| crystal | space group | functional | result |
|---|---|---|---|
| LuAl | Pbcm | r²SCAN+rVV10 | ρ_calc 7.78 g/cc; decomposition energy ΔEd (compound minus competing phases) -11 meV per atom; E_coh 4.62 eV per atom; electronic DOS g(EF) 0.70 per eV per atom |
| rhombohedral Au3OI | #160 | r²SCAN+rVV10 | ρ_calc 11.00 g/cc; E_coh 3.06 eV per atom |